ωB97M-V/C-PCM//B3LYP-D4 run on water attack on cluster-modeled SiGeSn (SiF₃-SnH₃) with Si-Sn bond rupture in aqueous solution, associative route in pure H₂O, 3 explicit waters in addition to the reactants (remark: this method missed its lab check; the change with temperature is unreliable) finished: log₁₀(k_TST/s⁻¹) per bond (pure H₂O, 80 °C) = 1.6, log₁₀(k_TST/s⁻¹) per bond (pure H₂O, 160 °C) = 2.1
PBE0-D3(BJ)/SMD//B3LYP-D4 run on aqueous-phase Si–O bond cleavage by H2O in a Si(CH₃)(OH)₂-OSiH₃ cluster model of low-k organosilicate glass, associative route in pure H₂O, 3 explicit waters in addition to the reactants (remark: this method missed its lab check; the change with temperature is unreliable) finished: log₁₀(k_TST/s⁻¹) per bond (pure H₂O, 80 °C) = -3.9, log₁₀(k_TST/s⁻¹) per bond (pure H₂O, 160 °C) = -2.6
PBE0-D3(BJ)/SMD//B3LYP-D4 run on water-induced Ge–H bond scission in the Ge(GeH₃)₂(OH)–H cluster model of Ge in aqueous media, +3 explicit H2O, pure H2O, direct, no adduct (remark: this method missed its lab check; the change with temperature is unreliable; ωB97M-V's barriers for Ge and SiGe are far above those from measured etch rates) finished: log₁₀(k_TST/s⁻¹) per bond (pure H₂O, 80 °C) = -10.4, log₁₀(k_TST/s⁻¹) per bond (pure H₂O, 160 °C) = -7.7
LC-ωPBE-D3(BJ)/SMD//B3LYP-D4 run on aqueous Sc-O scission with F⁻ as the etching species (Sc(OH)₂(H₂O)-OSc(OH)₂(H₂O) cluster for Sc₂O₃), 3 extra explicit H2O, [etchant] = 1 M, incoming ligand coordinates to the metal first (remark: this method missed its lab check; the change with temperature is unreliable; the metal has fewer neighbors than in many solids, so may react far more easily than its film; the metal may hold too few waters; ωB97M-V's barriers on metals are below measured ones; forms with a further bridge, which can be much lower, were left out) finished: base-10 logarithm of the per-bond Eyring rate in s⁻¹ at 80 °C and an etchant concentration of 1 mol L⁻¹ = 5.9
r2SCAN-D4/SMD//B3LYP-D4 run on the aqueous oxidation of the Si-Si bond of SiH2(OH)-SiH2SiH3 (a cluster model of silicon) by peracetic acid, 3 further explicit waters, etchant at 1 mol/L, multistep oxidation (remark: this method missed its lab check; the change with temperature is unreliable) finished: base-10 logarithm of the per-bond Eyring rate in s⁻¹ at 80 °C and an etchant concentration of 1 mol L⁻¹ = 2.3
PBE0-D3(BJ)/SMD//B3LYP-D4 run on Si-Ge bond breaking by HF₂⁻(aq) in SiGe modeled as a SiH₂(OH)-Ge(GeH₃)₃ cluster, 1 M etchant, 3 more waters treated explicitly, associative channel (remark: this method missed its lab check; the change with temperature is unreliable; ωB97M-V's barriers for Ge and SiGe are far above those from measured etch rates) finished: base-10 logarithm of the per-bond Eyring rate in s⁻¹ at 80 °C and an etchant concentration of 1 mol L⁻¹ = 3.2
r2SCAN-D4/SMD//B3LYP-D4 run on the aqueous cleavage of the Si-N bond of Si(NH2)2F-NH2 (a cluster model of silicon nitride) by HF, 3 further explicit waters, etchant at 1 mol/L, associative path (remark: this method missed its lab check; the change with temperature is unreliable; ωB97M-V's Si-N barriers are far below those from measured etch rates) finished: base-10 logarithm of the per-bond Eyring rate in s⁻¹ at 80 °C and an etchant concentration of 1 mol L⁻¹ = 8.9
ωB97M-V/C-PCM//B3LYP-D4 run on aqueous cleavage of the Si-O bond of C8H24O4Si4 (SMILES C[Si]1(C)O[Si](C)(C)O[Si:1](C)(C)[O:2][Si](C)(C)O1, between its mapped atoms) by OH⁻, 1 M etchant, 3 more waters treated explicitly, associative channel (remark: this method missed its lab check; the change with temperature is unreliable) finished: base-10 logarithm of the per-bond Eyring rate in s⁻¹ at 80 °C and an etchant concentration of 1 mol L⁻¹ = -1.9
LC-ωPBE-D3(BJ)/SMD//B3LYP-D4 run on aqueous cleavage of the Si-H bond of Si-H at a corner of a ten-atom cage cut from silicon and capped with H, as on a (111) face (a cluster model of silicon) by OH⁻, 1 M etchant, 3 more waters treated explicitly, associative channel (remark: this method missed its lab check; the change with temperature is unreliable) finished: base-10 logarithm of the per-bond Eyring rate in s⁻¹ at 80 °C and an etchant concentration of 1 mol L⁻¹ = -4.7
ωB97M-V/C-PCM//B3LYP-D4 run on acidic Si–O hydrolysis (cluster: Si(OH)₃-OSi(OH)₃, model for: SiO₂, etchant: aq. H₃O⁺), 1 M etchant, 2 more waters treated explicitly, associative channel (remark: this method missed its lab check; the change with temperature is unreliable; probably too high, as the hydronium must stay beside the bond) finished: base-10 logarithm of the per-bond Eyring rate in s⁻¹ at 80 °C and an etchant concentration of 1 mol L⁻¹ = 0.5, base-10 logarithm of the per-bond Eyring rate in s⁻¹ at 160 °C and an etchant concentration of 1 mol L⁻¹ = 1.1
r2SCAN-D4/SMD//B3LYP-D4 run on the aqueous cleavage of the Si-O bond of Si(NH2)2(OH)-OSiH3 (a cluster model of silicon oxynitride) by HF with H3O⁺, 3 further explicit waters, etchant at 1 mol/L, its parts already together, associative path (remark: this method missed its lab check; the change with temperature is unreliable; probably overstates the barrier, as another protonated group would leave first) finished: base-10 logarithm of the per-bond Eyring rate in s⁻¹ at 80 °C and a pre-associated etchant concentration of 1 mol L⁻¹ = 7.7
r2SCAN-D4/SMD//B3LYP-D4 run on aqueous cleavage of the Si-O bond of SiF2-O in the ring SiF2O(SiH2O)4 (a cluster model of SiO2) by HF with H3O⁺, associative mechanism, 3 additional explicit waters, preformed etchant complex at 1 mol/L (remark: this method missed its lab check; the change with temperature is unreliable) finished: base-10 logarithm of the per-bond Eyring rate in s⁻¹ at 80 °C and a pre-associated etchant concentration of 1 mol L⁻¹ = 3.6
r2SCAN-D4/SMD//B3LYP-D4 run on Si–O bond cleavage in SiH(OSiH₃)₂–OSiH₃ (HSQ cluster model) by H₃PO₄ in aqueous solution, 1 M etchant, 3 more waters treated explicitly, associative channel (remark: this method missed its lab check; the change with temperature is unreliable) finished: base-10 logarithm of the per-bond Eyring rate in s⁻¹ at 80 °C and an etchant concentration of 1 mol L⁻¹ = 0.6, base-10 logarithm of the per-bond Eyring rate in s⁻¹ at 160 °C and an etchant concentration of 1 mol L⁻¹ = 0.7
ωB97M-V/C-PCM//B3LYP-D4 run on oxidation of the Ga–As bond in the GaAs cluster model GaCl₂(H₂O)-AsH₂ by H₂O₂ in aqueous solution, 3 additional explicit water molecules, 1 M etchant, stepwise oxidation (remark: this method missed its lab check; the change with temperature is unreliable; B3LYP-D4 and ωB97M-V disagree, so the saddle may be misplaced; probably too high, as this functional overestimates saddles with a long O-O bond; the metal has fewer neighbors than in many solids, so may react far more easily than its film; the metal may hold too few waters; ωB97M-V's barriers on metals are below measured ones) finished: base-10 logarithm of the per-bond Eyring rate in s⁻¹ at 80 °C and an etchant concentration of 1 mol L⁻¹ = -3.7
LC-ωPBE-D3(BJ)/SMD//B3LYP-D4 run on rupture of the Ge–H bond in GeH(GeH₃)(OH)-H (a cluster representing germanium) on reaction with HF₂⁻ in aqueous medium, adduct-free direct pathway, 1 M etchant, 3 added explicit waters (remark: this method missed its lab check; the change with temperature is unreliable; ωB97M-V's barriers for Ge and SiGe are far above those from measured etch rates) finished: base-10 logarithm of the per-bond Eyring rate in s⁻¹ at 80 °C and an etchant concentration of 1 mol L⁻¹ = -7.3
PBE0-D3(BJ)/SMD//B3LYP-D4 run on the aqueous oxidation of the Si-Ge bond of Si(OSiH3)2(GeH3)-GeH3 (a cluster model of SiGe under its native oxide) by HO2⁻, 3 further explicit waters, etchant at 1 mol/L, multistep oxidation (remark: this method missed its lab check; the change with temperature is unreliable; rough, as its top isn't a saddle; ωB97M-V's barriers for Ge and SiGe are far above those from measured etch rates) finished: base-10 logarithm of the per-bond Eyring rate in s⁻¹ at 80 °C and an etchant concentration of 1 mol L⁻¹ = 5.9